## monoclinic LaSc3S6 (P2_1/m, #11)
DFT (r2SCAN) results
static dielectric constant: 18.9

## MnNbMoO6 (P42nm)
r2SCAN+U and HSE06 results
static dielectric constant: 122.0